DFT results

According to PET-MAD, on structures that it relaxed and DFT didn't, the (11-20) surface of Mg2NiSi (space group P63/mmc) (remark: on (11−20), nearest to Ni) has a MLIP activation barrier E_a for dissociation of adsorbed H2 at MLIP-optimized geometries of 0.03 eV, a transition-state energy E_TS for dissociative adsorption of H2 (ML force field for both relaxation and energies) of -0.23 eV and an E_ads(dissociated H2, adjacent fragments, MLIP//MLIP) of -0.85 eV.